Simulation summary

## Sc₂HfIr₂(112̄0) slab (space group P3̄m1), 8.9 Å thick layer
DFT (r2SCAN) results
work function φ: 3.8 eV

## MgNbCo₂, (110) surface slab, around 11 Å in thickness
DFT (LDA) results
D(E) averaged from about 0.2 eV below to about 0.2 eV above E_F: 0.779 states/eV per atom
maximum local spin moment: 0.000 Bohr magnetons

## SnTe5 (space group Cmcm)
sX-LDA results
calculated energy gap: 0.0 eV

## MnPt₄Ni₅(101) slab (space group P4/m), 9.2 Å thick layer
DFT-PBEsol results
D(E) averaged from about 0.2 eV below to about 0.2 eV above E_F: 1.456 states/eV per atom
electron spin polarization in an energy window around E_F: -35.33 %